First-principles data

cesium bismuth vanadium oxide Cs3BiV2O8 (#164); r²SCAN shifted to the HSE06 gap; index of refraction at 589 nm for light polarized perpendicular to the c-axis: 2.02; refractive index along the c axis at 589 nm: 2.01